DFT results

Interstitial platinum in zincblende Ge0.5Si0.5 (ordered model, charge q = 0) was studied in HSE (remark: from a small supercell, whose images affect the defect strongly; rough, as an atom is too loosely held to be harmonic), where its stretching force constant between platinum and each of its 3 nearest silicon atoms equals 5.6 eV/Å² and its stretching force constant between platinum and each of its 3 nearest germanium atoms equals 5.5 eV/Å².